Calculated properties

Compound  Symmetry  Theory  Density of states within about 0.4 eV of the Fermi level [states/eV per atom]  Largest spin moment on one atom [μB]
CrInPd$_6$  Pmmm  r2SCAN  0.847  3.384